reactant adduct of the vapor-phase abstraction step ZnCl2 + SiCl3 → ZnCl + SiCl4, calculated as a doublet by ωB97X-D3(BJ) => Zn-Cl distance (bond that the reaction breaks) 2.13 Å, Zn-Cl Mayer bond order (bond that the reaction breaks) 0.97, Si-Cl distance (bond that the reaction forms) 3.15 Å, Si-Cl Mayer bond order (bond that the reaction forms) 0.11
gas-phase electron-impact dissociative ionization e + SF3 → SF2⁺ + F + 2e by B2GP-PLYP-D3(BJ)//ωB97X-D3(BJ) (remark: not checked against measurements) => thermochemical threshold energy at 0 K 12.36 eV
aluminum nitride (AlN), substitutional Sn on the Al site (SnAl), in the q = +1 charge state by HSE06 (partly with r2SCAN force constants) + T-matrix (remark: not checked against measurements; the defect's scattering is probably a little low; a weak resonance can come from the cell's size) => resonant phonon-scattering frequency 4.1 THz
gaseous Ru(OMe), name: methoxoruthenium by ωB97M-V without VV10//ωB97X-D3(BJ) => dipole moment 2.91 D
H-terminated Si(100)-(2×1), one H per surface dimer atom, reaction Mo(CO)6 → Mo(CO)5* + CO, A = 1.18 nm², P = 10 Pa by transition-state theory on r2SCAN+rVV10 (remark: this method missed its lab check on sticking probabilities) => Arrhenius activation energy of the reaction from the adsorbed state (250 °C) 1.42 eV, log10 of the prefactor of the reaction from the adsorbed state in s⁻¹ (250 °C) 13.6, log10 of the rate constant of the reaction from the adsorbed state in s⁻¹ (250 °C) -0.1, log10 of the reverse rate constant in s⁻¹ (250 °C) 5.1, log10 of the reaction probability per collision (250 °C) -13.9
Mg atom dissolved interstitially in amorphous Ta2O5, total charge +2, sample mean over the set of cells by PBEsol on r2SCAN geometries (remark: not checked against measurements; a learned potential made the glass) => barrier to migrate 10 Å from its lowest site 1.63 eV
sapphire (aluminum oxide), substitutional Si on the Al site (SiAl) by r2SCAN (remark: this charge state isn't settled) => Bader charge of the Si atom (defect charge +1) 3.32 e, Bader charge of the Si atom (defect charge -1) 1.57 e
S-doped wurtzite Zn0.67Mg0.33O (4.17% anion substitution), zero stress, one Zn32Mg16O46S2 special quasirandom structure (SQS), single-domain by HSE06 (remark: not checked against measurements) => piezoelectric constant e33 1.31 C/m², piezoelectric constant e31 -0.57 C/m², piezoelectric constant e15 -0.41 C/m², piezoelectric constant e31,f of a clamped film -1.22 C/m²
amorphous Ga-Zn-O with Ga:Zn = 1:5, Zn atom (bonded to 4 O; 3.30 Å from the defect) at an O vacancy holding one H (charge -1; as H on metal; the missing O was bonded to 1 Ga and 3 Zn; nearest metals Zn at 1.4 Å, Zn at 1.9 Å, Zn at 2.0 Å, Ga at 2.3 Å and Zn at 3.3 Å) by HSE06 on r2SCAN geometries (remark: such values missed their lab check; a learned potential made the glass; it may ionize in a larger cell; metals trap two of the electrons, and in HSE06 such forms are almost never as stable as charge +1) => quadrupole coupling C_Q of ⁶⁷Zn 20.4 MHz
gaseous Sb(SiMe3)⁺, doublet, rearranged, cation of: (trimethylsilyl)antimony by ωB97M-V//ωB97X-D3(BJ) => electronic energy of the quartet relative to the doublet 0.27 eV
Si at the Σ9 (221)[1-10] symmetric tilt grain boundary in fcc Ir, one solute atom per 0.89 nm² by r2SCAN (remark: not checked against measurements) => free-surface segregation energy from a substitutional site in bulk Ir (negative if bound) (solute at its most stable site on either fracture surface) -1.65 eV
reaction MoCl2* + H* → MoCl* + HCl* on the Mo(321) surface by rev-vdW-DF2 (remark: this method puts whole depositions too far uphill) => reaction energy (each species adsorbed separately) 2.42 eV
niobium (Nb) (Im-3m), hop of a single Mg impurity into an adjacent Nb vacancy, d = 2.86 Å, Δ(x, y, z) = (0.5, 0.5, 0.5) in fractional coordinates by PBEsol + a wind-force scattering model (remark: the same calculation in r2SCAN missed its lab check; its sign is often wrong in transition metals) => electron-wind coefficient K, the wind's effective charge times the resistivity (negative if pushed along the electron flow) (current along the jump) 50 μΩ cm
amorphous InGaZnO4 (cooled at 270 K/ps), O atom (of a hydroxyl; neighbours Zn at 1.97 Å (which has 5 O), In at 2.13 Å (6 O); H at 0.984 Å; 0.98 Å from the defect) at interstitial H (charge +1; as a hydroxyl; nearest metals Zn at 2.3 Å, In at 2.6 Å, Ga at 2.6 Å, Zn at 2.7 Å and In at 3.0 Å) by LAK on r2SCAN geometries (remark: such values missed their lab check; a learned potential made the glass) => quadrupole coupling C_Q of ¹⁷O -4.84 MHz, field-gradient asymmetry η 0.77
amorphous Ga2O3, O atom (neighbours Ga at 1.82 Å (which has 4 O), Ga at 1.83 Å (4 O), Ga at 1.85 Å (4 O)), defect-free, quenched sample 3, 1 eV broadening, energy scale calibrated to ZnO's measured peak by LAK with a full core hole on r2SCAN geometries (remark: not checked against measurements; a learned potential made the glass) => peak cross-section of the O K-edge absorption (1st of 2 peaks) 1.13 Mb, peak cross-section of the O K-edge absorption (2nd of 2 peaks) 1.36 Mb
zinc-blende GaAs (F-43m), W on Ga's site, charge +1, 2 unpaired electrons, no free-carrier scattering, 1e20 defects/cm³ by r2SCAN + T-matrix and Boltzmann transport (remark: this method missed its lab check on dopants that give free carriers; the defect's scattering is probably a little low; leaves out scattering by the defect's spin or reorientation) => reduction of the lattice thermal conductivity at 300 K 39 %, added thermal resistivity at 300 K 15 m K/kW
RuAl grain boundary (CsCl prototype, asymmetric tilt, rotation axis [110], rotation angle 55.9°, GB planes (-1 1 11)/(-7 7 5)) by r2SCAN + Landauer transport (remark: this method missed its lab check on pure metals' clean boundaries; a form of nearly equal energy has another resistance) => specific resistance 1.19 fΩ m², mean electron reflection probability (incident from the (-1 1 11) grain) 59.6 %, mean electron reflection probability (incident from the (-7 7 5) grain) 62.8 %, Landauer conductance per area 0.5159 ×10¹⁵ S/m²
gaseous SiF2ClI, name: chlorodifluoroiodosilane by ωB97M-V//ωB97X-D3(BJ) (remark: not checked against measurements) => adiabatic electron affinity 0.98 eV, anion vertical detachment energy 2.74 eV
IrCl2⁻ + O dissociation channel of electron attachment to an isolated IrOCl2 molecule by PBE0-D3(BJ)//ωB97X-D3(BJ) (remark: not checked against measurements) => thermochemical threshold energy at 0 K 1.29 eV
amorphous Si3N4 with 4.3 NH2 and 4.3 NH per nm², reaction N-H* + HfCp(OMe)3 → N-Hf(C5H5)(OMe)2* + MeOH (HfCp(OMe)3 = (cyclopentadienyl)trimethoxohafnium) at a full inhibitor layer of acetylacetone (enol) (bound by Hacac + NH2* → C5H7O2* + NH3; 3.4 per nm²), less one molecule per cell,, 1.16 nm² cell by r2SCAN+rVV10 (remark: one patch of a glass that a learned potential made; the slab has a lower form) => reacting H-O distance at the transition state 1.12 Å, reacting Hf-N distance at the transition state 2.48 Å, reacting N-H distance at the transition state 1.39 Å, reacting Hf-O distance at the transition state 2.15 Å
amorphous In-Ga-Zn oxide (In:Ga:Zn = 2:1:1), H atom (neighbours Ga at 1.76 Å (which has 4 O), In at 2.08 Å (5 O); nearest O at 2.53 and 2.58 Å) at interstitial H (charge -1; as H on metal; nearest metals Ga at 1.8 Å, In at 2.1 Å, Zn at 2.6 Å, Zn at 2.7 Å and In at 3.0 Å) by r2SCAN (remark: such values missed their lab check, which had only other elements; a learned potential made the glass; usually not the lowest form at this charge) => quadrupole coupling C_Q of ²H 0.049 MHz, field-gradient asymmetry η 0.16
pentatitanium trisilicide (Ti5Si3) (P63/mcm), substitutional Ag on the Si site (AgSi), rich conditions defined by equilibrium with the elemental solids or by vacancy formation energies falling to zero, other intermetallic or compound phases disregarded by RPBE on r2SCAN geometries (remark: not checked against measurements) => solution energy (Ti-rich, Ag from bulk Ag) 0.84 eV, solution energy (Si-rich, Ag from bulk Ag) 2.84 eV
4H-silicon carbide (P63mc), diffusion of C-site N via C vacancies, path: the lowest for long-range travel within one plane, charge +2 by PBEsol (remark: a rival form or path lies close; the pair may not be bound; the supercell may bias an open shell's anisotropy; not checked against measurements) => slope of the migration barrier with tensile biaxial strain in the (001) plane -47 meV/%, slope of the migration barrier with tensile strain under uniaxial stress along [100] (minimum over orientations) -48 meV/%, slope of the migration barrier with tensile strain under uniaxial stress along [100] (maximum over orientations) 26 meV/%
gas-phase dissociation Al(iPr)Cl → Al(iPr) + Cl by ωB97M-V//ωB97X-D3(BJ) (remark: not checked against measurements) => bond dissociation energy at 0 K 3.60 eV
O in place of one Al atom 4.0 Å below the Al-terminated Al3Ti(110) surface, O relaxes off the site by RPBE on rescaled rev-vdW-DF2 geometries (remark: the same calculation in rev-vdW-DF2 missed its lab check on pure metals) => substitution energy (O taken from gaseous H2O minus H2, Al returned to solid Al) 1.22 eV
amorphous In-Zn-O with In:Zn = 5:1, H atom (of a hydroxyl; nearest O at 0.971 and 2.20 Å; its O has Zn at 2.01 Å (which has 4 O), In at 2.12 Å (5 O)) at interstitial H (charge -1; as a hydroxyl; nearest metals Zn at 2.4 Å, Zn at 2.5 Å, In at 2.7 Å, In at 2.7 Å and In at 3.5 Å) by HSE06 on r2SCAN geometries (remark: such values missed their lab check, which had only other elements; a learned potential made the glass; it may ionize in a larger cell; metals trap two of the electrons, and in HSE06 such forms are almost never as stable as charge +1; includes a lasting rearrangement of the glass) => quadrupole coupling C_Q of ²H 0.282 MHz, field-gradient asymmetry η 0.03
gas-phase dissociative electron attachment e⁻ + SiF3(acac) → SiF3 + acac⁻, acac: acetylacetonato by B2GP-PLYP-D3(BJ)//ωB97X-D3(BJ) (remark: not checked against measurements) => thermochemical threshold energy at 0 K 1.99 eV
Ru2Al3 (I4/mmm), O at a vacancy trap on the Al sublattice, the lowest of the inequivalent Al sites, O next to 4 Al and 1 Ru, one Ru atom moved from its own site to a site of Al by r2SCAN => vibrational energy ħω of O in the fixed host (lowest of three modes) 44 meV, vibrational energy ħω of O in the fixed host (middle of three modes) 48 meV, vibrational energy ħω of O in the fixed host (highest of three modes) 65 meV
gaseous In(NH3), name: ammineindium by ωB97M-V//ωB97X-D3(BJ) (remark: not checked against measurements) => vertical ionization energy 4.89 eV, adiabatic ionization energy 4.92 eV, adiabatic electron affinity (the anion is in loosely held pieces) 0.12 eV, anion vertical detachment energy (the anion is in loosely held pieces) 0.40 eV
Ta5Sb4 (I4/m), DFT-r2SCAN optimised crystal structure by r2SCAN => ballistic conductance per area (across the (001) plane) 0.339 ×10¹⁵ S/m², ballistic conductance per area (across the (100) plane) 0.284 ×10¹⁵ S/m², ballistic conductance per area (across the (110) plane) 0.263 ×10¹⁵ S/m², ballistic conductance per area (across the (101) plane) 0.332 ×10¹⁵ S/m², ballistic conductance per area (across the (111) plane) 0.327 ×10¹⁵ S/m²
amorphous In-Ga-Zn-O (In:Ga:Zn = 5:1:6), O atom (bonded to 1 In and 2 Zn; 3.60 Å from the defect) at interstitial H (charge -1; as H on metal; nearest metals In at 1.9 Å, In at 2.0 Å, In at 2.2 Å, Zn at 2.9 Å and In at 3.5 Å) by r2SCAN (remark: such values missed their lab check; a learned potential made the glass; usually not the lowest form at this charge; includes a lasting rearrangement of the glass; the sign means little, as η is near 1) => quadrupole coupling C_Q of ¹⁷O -3.05 MHz, field-gradient asymmetry η 0.91
Si–O bond cleavage in Si(OH)2F-OSi(OH)3 (a cluster model of SiO2) by H2PO4⁻ in aqueous solution, 3 additional explicit water molecules, 1 M etchant, associative mechanism by ωB97M-V/SMD//B3LYP-D4 (remark: this method missed its lab check) => Gibbs energy barrier at 25 °C (largest rise from the reactants or any minimum reached first) 50.3 kJ/mol, log10 of the Eyring rate per bond in s⁻¹ (25 °C, 1 mol/L of etchant) 4.0, log10 of the second-order Eyring rate constant per bond in L mol⁻¹ s⁻¹ (25 °C, dilute limit) 7.1